Calculated properties

According to DFT-r2SCAN, O5Pd2Y2 (P4_2/m, No. 84) has a net spin moment of 0.00 μB per atom. According to DFT-r2SCAN, DyHg2Sc (Fm-3m, No. 225) (remark: 4f moments left out) has a net spin moment of 0.00 μB per atom. At the r²SCAN+U level, HfV3O6 (P1) (remark: the magnetic order is undecided) shows a net spin moment of 0.00 μB per atom. At the DFT-r2SCAN level, Ba2BiHfO6 (Fm-3m) shows a net spin moment of 0.00 μB per atom. At the DFT-r2SCAN level, AgAuGa2Te4 (I-4) shows a net spin moment of 0.00 μB per atom. According to DFT-HSE06, AlGeS7Sm3 (P6_3, No. 173) (remark: 4f moments left out) has a net spin moment of 0.00 μB per atom. At the DFT-r2SCAN level, AsIMgZn (R-3m, No. 166) shows a net spin moment of 0.00 μB per atom. At the HSE06+D3 level, Ga2SeS2 (R3m) shows a net spin moment of 0.00 μB per atom. At the DFT-r2SCAN level, AlC4LiSi3 (Pmn2_1, No. 31) shows a net spin moment of 0.00 μB per atom. At the DFT-r2SCAN level, IK7Pd6Se12 (R3m, No. 160) shows a net spin moment of 0.00 μB per atom. At the DFT-r2SCAN level, La3O7Ta (Pnma, No. 62) shows a net spin moment of 0.00 μB per atom. According to DFT-r2SCAN, Ta2Hg (I4/mmm) has a net spin moment of 0.00 μB per atom. At the DFT-r2SCAN level, Cu3SbSn2 (P6_3/mmc, No. 194) shows a net spin moment of 0.00 μB per atom. At the DFT-r2SCAN level, Al2BeO9Ta2 (R-3c, No. 167) shows a net spin moment of 0.00 μB per atom. According to DFT-r2SCAN, BaSrTe3Zn (Pnma, No. 62) has a net spin moment of 0.00 μB per atom. At the r²SCAN+rVV10 level, cubic N2O4 (Im-3, No. 204) shows a net spin moment of 0.00 μB per atom. At the DFT-r2SCAN level, OsO2 (P42/mnm) shows a net spin moment of 0.00 μB per atom. At the DFT-r2SCAN level, La2Bi2O7 (Fd-3m) (remark: the magnetic order is undecided) shows a net spin moment of 0.04 μB per atom. According to DFT-r2SCAN, KO2Zn2 (I4/mmm, No. 139) has a net spin moment of 0.00 μB per atom. According to r²SCAN+rVV10, Al2MgN4Si (P2_1, No. 4) has a net spin moment of 0.00 μB per atom. At the DFT-r2SCAN level, Hf2ZrB4P (P-6m2) shows a net spin moment of 0.00 μB per atom. At the DFT-r2SCAN level, Li3Cd2SiAs (P-4m2) shows a net spin moment of 0.00 μB per atom. According to DFT-r2SCAN, BeCu4Zn3 (P4/mmm, No. 123) has a net spin moment of 0.00 μB per atom. At the DFT-r2SCAN level, Al4Cu3Si4 (Ibam, No. 72) shows a net spin moment of 0.00 μB per atom. According to DFT-r2SCAN, BaGeSn (P3m1, No. 156) has a net spin moment of 0.00 μB per atom. According to r²SCAN+rVV10, CdHgZn (C2/c, No. 15) has a net spin moment of 0.00 μB per atom. According to DFT-r2SCAN, MoTa (Cmmm, No. 65) has a net spin moment of 0.00 μB per atom. At the HSEsol level, AlAsO4 (Cmmm) shows a net spin moment of 0.00 μB per atom. According to DFT-r2SCAN, C3N5Nb4Zr4 (P4mm, No. 99) has a net spin moment of 0.00 μB per atom. At the r²SCAN+rVV10 level, Al4As5Ga (P3m1, No. 156) shows a net spin moment of 0.00 μB per atom. According to HSEsol, Pb4CuSe4Br (P3m1) has a net spin moment of 0.00 μB per atom. According to DFT-HSE06, LiGaS2 (Pna21) has a net spin moment of 0.00 μB per atom.